{"formula": "Ge7Si3", "sg": "Imm2", "xc": "DFT (PBEsol)", "formation energy [eV atom⁻¹]": 0.0}
{"formula": "CaAlYZn", "sg": "P4mm", "xc": "r2SCAN meta-GGA", "formation energy [eV atom⁻¹]": -0.3}
{"formula": "ZrIrCuAl", "sg": "F-43m", "xc": "RPA@r2SCAN", "remark": "doubtful: it includes the strain energy of another functional's geometry", "formation energy [eV atom⁻¹]": -0.7}
{"formula": "Ca4TaSbN6", "sg": "C2", "xc": "r2SCAN+SOC", "formation energy [eV atom⁻¹]": -1.0}
{"formula": "Sr4S3Se", "sg": "Pm-3m", "xc": "PET-MAD-S 1.6+D3(BJ) (machine-learned potential)", "formation energy [eV atom⁻¹]": -2.5}
{"formula": "Cd4S3Te", "sg": "Pmn21", "xc": "TM", "remark": "doubtful: it includes the strain energy of another functional's geometry", "formation energy [eV atom⁻¹]": -0.5}
{"formula": "Pb4SnS4Se", "sg": "R-3m", "xc": "r2SCAN meta-GGA", "formation energy [eV atom⁻¹]": -0.6}
{"formula": "LuCo4Au", "sg": "F-43m", "xc": "vdW-DF", "remark": "doubtful: it includes the strain energy of another functional's geometry", "formation energy [eV atom⁻¹]": -0.2}